Computed values

## polar orthorhombic (Pca21) Hf0.5Zr0.5O2 with Ba on 3.12% of the cation sites and compensating vacancies on 1.56% of the O sites, clamped to the polar phase's (001) plane at +2% biaxial strain, in its own lowest orientation, one quasi-random Zr16Hf15BaO63 cell
PBEsol results
remark: not checked against measurements
shortest lattice parameter of the pseudocubic cell: 4.983 angstrom
intermediate axis length of the pseudocubic unit cell: 5.138 angstrom
long-axis lattice parameter of the pseudocubic cell: 5.368 angstrom

## monoclinic (P21/c) Hf0.5Zr0.5O2 with Sr on 6.25% of the cation sites and Nb on 12.5% of the cation sites, stress-free, one quasi-random Hf13Zr13Nb4Sr2O64 cell
r2SCAN+rVV10 results
remark: not checked against measurements
shortest lattice parameter of the pseudocubic cell: 5.126 angstrom
intermediate axis length of the pseudocubic unit cell: 5.221 angstrom
long-axis lattice parameter of the pseudocubic cell: 5.275 angstrom

## co-substituted antipolar Pbca-HfO$_2$ with Gd at a cation fraction of 12.5% and F at an anion fraction of 6.25%, σ = 0, single SQS configuration, Hf$_{28}$Gd$_4$O$_{60}$F$_4$
LDA results
remark: not checked against measurements
shortest lattice parameter of the pseudocubic cell: 5.012 angstrom
intermediate axis length of the pseudocubic unit cell: 5.067 angstrom
long-axis lattice parameter of the pseudocubic cell: 5.210 angstrom

## vacancy-compensated Y-doped HfO$_2$ in the antipolar Pbca structure, 6.25% Y on cation sites, 1.56% V_O on O sites, epitaxially strained to the (111) plane of the polar phase at +2% biaxial strain, in its own lowest-energy orientation, single Hf$_{30}$Y$_2$O$_{63}$ SQS
LDA results
remark: not checked against measurements
shortest lattice parameter of the pseudocubic cell: 5.044 angstrom
intermediate axis length of the pseudocubic unit cell: 5.059 angstrom
long-axis lattice parameter of the pseudocubic cell: 5.217 angstrom

## HfO$_2$ in the tetragonal P42/nmc structure with Nd replacing 6.25% of the cations, charge-balanced by vacancies on 1.56% of the O sites, epitaxially strained to the (001) plane of the polar phase at 0% biaxial strain, in its own lowest-energy orientation, single Hf$_{30}$Nd$_2$O$_{63}$ SQS
PBEsol results
remark: not checked against measurements; the tetragonal cell is distorted, and is tetragonal only on average
shortest lattice parameter of the pseudocubic cell: 5.041 angstrom
intermediate axis length of the pseudocubic unit cell: 5.099 angstrom
long-axis lattice parameter of the pseudocubic cell: 5.254 angstrom

## co-substituted antipolar Pbca-ZrO$_2$ with Ta at a cation fraction of 6.25% and N at an anion fraction of 3.12%, σ = 0, single SQS configuration, Zr$_{30}$Ta$_2$O$_{62}$N$_2$
r2SCAN+rVV10 results
remark: not checked against measurements
shortest lattice parameter of the pseudocubic cell: 5.024 angstrom
intermediate axis length of the pseudocubic unit cell: 5.080 angstrom
long-axis lattice parameter of the pseudocubic cell: 5.250 angstrom

## Y-doped polar orthorhombic HfO$_2$ (Pca2₁) with Y on 12.5% of cation sites and charge-compensating vacancies on 3.12% of O sites, epitaxially strained to the (111) plane of the polar phase at -2% biaxial strain, in its own lowest-energy orientation, single Hf$_{28}$Y$_4$O$_{62}$ SQS
PBEsol results
remark: not checked against measurements
shortest lattice parameter of the pseudocubic cell: 5.043 angstrom
intermediate axis length of the pseudocubic unit cell: 5.079 angstrom
long-axis lattice parameter of the pseudocubic cell: 5.191 angstrom

## antipolar orthorhombic (Pbca) Hf0.5Zr0.5O2 with Cr on 18.8% of the cation sites and compensating vacancies on 4.69% of the O sites, stress-free, one quasi-random Hf13Zr13Cr6O61 cell
r²SCAN results
remark: not checked against measurements
shortest lattice parameter of the pseudocubic cell: 4.999 angstrom
intermediate axis length of the pseudocubic unit cell: 5.058 angstrom
long-axis lattice parameter of the pseudocubic cell: 5.187 angstrom

## polar orthorhombic (Pca21) HfO2 with Al on 6.25% of the cation sites and Ta on 6.25% of the cation sites, clamped to the polar phase's (001) plane at +2% biaxial strain, in its own lowest orientation, one quasi-random Hf28Al2Ta2O64 cell
r2SCAN+rVV10 results
remark: not checked against measurements
shortest lattice parameter of the pseudocubic cell: 4.933 angstrom
intermediate axis length of the pseudocubic unit cell: 5.079 angstrom
long-axis lattice parameter of the pseudocubic cell: 5.338 angstrom

## P21/c monoclinic phase of ZrO$_2$ with Ga dopants on 9.38% of cation sites and V co-dopants on 9.38%, σ = 0, single SQS configuration, Zr$_{26}$Ga$_3$V$_3$O$_{64}$
r²SCAN results
remark: not checked against measurements
shortest lattice parameter of the pseudocubic cell: 5.106 angstrom
intermediate axis length of the pseudocubic unit cell: 5.113 angstrom
long-axis lattice parameter of the pseudocubic cell: 5.382 angstrom

## tetragonal (P42/nmc) Hf0.75Zr0.25O2 with Ca on 3.12% of the cation sites and compensating vacancies on 1.56% of the O sites, stress-free, one quasi-random Hf23Zr8CaO63 cell
HSE06 results
remark: not checked against measurements
shortest lattice parameter of the pseudocubic cell: 5.076 angstrom
intermediate axis length of the pseudocubic unit cell: 5.076 angstrom
long-axis lattice parameter of the pseudocubic cell: 5.182 angstrom

## vacancy-compensated Ga-doped ZrO$_2$ in the antipolar Pbca structure, 6.25% Ga on cation sites, 1.56% V_O on O sites, epitaxially strained to the (111) plane of the polar phase at +1% biaxial strain, in its own lowest-energy orientation, single Zr$_{30}$Ga$_2$O$_{63}$ SQS
r2SCAN+rVV10 results
remark: not checked against measurements
shortest lattice parameter of the pseudocubic cell: 5.045 angstrom
intermediate axis length of the pseudocubic unit cell: 5.102 angstrom
long-axis lattice parameter of the pseudocubic cell: 5.262 angstrom

## antipolar orthorhombic Pbca Hf$_{0.5}$Zr$_{0.5}$O$_2$ with cation fractions of 6.25% yttrium and 3.12% tungsten, σ = 0, single SQS configuration, Zr$_{15}$Hf$_{14}$Y$_2$WO$_{64}$
LDA results
remark: not checked against measurements
shortest lattice parameter of the pseudocubic cell: 4.981 angstrom
intermediate axis length of the pseudocubic unit cell: 5.030 angstrom
long-axis lattice parameter of the pseudocubic cell: 5.201 angstrom

## HfO$_2$ in the tetragonal P42/nmc phase with 9.38% scandium and 9.38% vanadium substitution on the cation sublattice, σ = 0, single SQS configuration, Hf$_{26}$Sc$_3$V$_3$O$_{64}$
r²SCAN results
remark: not checked against measurements; the tetragonal cell is distorted, and is tetragonal only on average
shortest lattice parameter of the pseudocubic cell: 5.021 angstrom
intermediate axis length of the pseudocubic unit cell: 5.076 angstrom
long-axis lattice parameter of the pseudocubic cell: 5.220 angstrom

## tetragonal (P42/nmc) Hf0.25Zr0.75O2 with Si on 6.25% of the cation sites, stress-free, one quasi-random Zr23Hf7Si2O64 cell
HSE06 results
remark: not checked against measurements; the tetragonal cell is distorted, and is tetragonal only on average
shortest lattice parameter of the pseudocubic cell: 5.050 angstrom
intermediate axis length of the pseudocubic unit cell: 5.065 angstrom
long-axis lattice parameter of the pseudocubic cell: 5.212 angstrom

## tetragonal (P42/nmc) ZrO2 with Y on 6.25% of the cation sites and Mo on 3.12% of the cation sites, stress-free, one quasi-random Zr29Y2MoO64 cell
PBEsol results
remark: not checked against measurements
shortest lattice parameter of the pseudocubic cell: 5.083 angstrom
intermediate axis length of the pseudocubic unit cell: 5.108 angstrom
long-axis lattice parameter of the pseudocubic cell: 5.160 angstrom

## antipolar orthorhombic (Pbca) Hf0.5Zr0.5O2 with Sr on 3.12% of the cation sites and compensating vacancies on 1.56% of the O sites, clamped to the polar phase's (001) plane at +3% biaxial strain, in its own lowest orientation, one quasi-random Zr16Hf15SrO63 cell
PBEsol results
remark: not checked against measurements
shortest lattice parameter of the pseudocubic cell: 4.901 angstrom
intermediate axis length of the pseudocubic unit cell: 5.191 angstrom
long-axis lattice parameter of the pseudocubic cell: 5.410 angstrom

## P21/c monoclinic phase of HfO$_2$ with Ca dopants on 6.25% of cation sites and W co-dopants on 6.25%, σ = 0, single SQS configuration, Hf$_{28}$Ca$_2$W$_2$O$_{64}$
r²SCAN results
remark: not checked against measurements
shortest lattice parameter of the pseudocubic cell: 5.122 angstrom
intermediate axis length of the pseudocubic unit cell: 5.188 angstrom
long-axis lattice parameter of the pseudocubic cell: 5.297 angstrom

## t-phase Hf$_{0.5}$Zr$_{0.5}$O$_2$ (P42/nmc) doped with 6.25% La (cation-site basis) and 3.12% Cl (anion-site basis), σ = 0, single SQS configuration, Hf$_{15}$Zr$_{15}$La$_2$O$_{62}$Cl$_2$
LDA results
remark: not checked against measurements; the tetragonal cell is distorted, and is tetragonal only on average
shortest lattice parameter of the pseudocubic cell: 5.095 angstrom
intermediate axis length of the pseudocubic unit cell: 5.133 angstrom
long-axis lattice parameter of the pseudocubic cell: 5.182 angstrom

## carbon-doped HfO$_2$, monoclinic P21/c polymorph, 1.56% anion-site substitution, 1.56% of O sites vacant as compensation, relaxed lattice, Hf$_{32}$CO$_{62}$ simulation cell
r2SCAN+rVV10 results
remark: not checked against measurements
shortest lattice parameter of the pseudocubic cell: 5.103 angstrom
intermediate axis length of the pseudocubic unit cell: 5.178 angstrom
long-axis lattice parameter of the pseudocubic cell: 5.284 angstrom

## centrosymmetric orthorhombic (Pbcn) HfO$_2$ with Be dopants on 3.12% of the metal sites and dopant-compensating vacancies on 1.56% of the O sites, epitaxially strained to the (001) plane of the polar phase at 0% biaxial strain, in its own lowest-energy orientation, single Hf$_{31}$BeO$_{63}$ SQS
r²SCAN results
remark: not checked against measurements
shortest lattice parameter of the pseudocubic cell: 5.045 angstrom
intermediate axis length of the pseudocubic unit cell: 5.248 angstrom
long-axis lattice parameter of the pseudocubic cell: 5.617 angstrom

## vacancy-compensated Y-doped Hf$_{0.5}$Zr$_{0.5}$O$_2$ in the antipolar Pbca structure, 12.5% Y on cation sites, 3.12% V_O on O sites, epitaxially strained to the (001) plane of the polar phase at 0% biaxial strain, in its own lowest-energy orientation, single Hf$_{14}$Zr$_{14}$Y$_4$O$_{62}$ SQS
PBEsol results
remark: not checked against measurements
shortest lattice parameter of the pseudocubic cell: 5.073 angstrom
intermediate axis length of the pseudocubic unit cell: 5.113 angstrom
long-axis lattice parameter of the pseudocubic cell: 5.245 angstrom

## Hf$_{0.5}$Zr$_{0.5}$O$_2$ in the tetragonal P42/nmc structure with Na replacing 6.25% of the cations, charge-balanced by vacancies on 4.69% of the O sites, σ = 0, single SQS configuration, Hf$_{15}$Zr$_{15}$Na$_2$O$_{61}$
LDA results
remark: not checked against measurements; the tetragonal cell is distorted, and is tetragonal only on average
shortest lattice parameter of the pseudocubic cell: 5.043 angstrom
intermediate axis length of the pseudocubic unit cell: 5.052 angstrom
long-axis lattice parameter of the pseudocubic cell: 5.060 angstrom

## tetragonal (P42/nmc) HfO2 with Sc on 3.12% of the cation sites and V on 3.12% of the cation sites, stress-free, one quasi-random Hf30ScVO64 cell
HSE06 results
remark: not checked against measurements; the tetragonal cell is distorted, and is tetragonal only on average
shortest lattice parameter of the pseudocubic cell: 5.061 angstrom
intermediate axis length of the pseudocubic unit cell: 5.085 angstrom
long-axis lattice parameter of the pseudocubic cell: 5.209 angstrom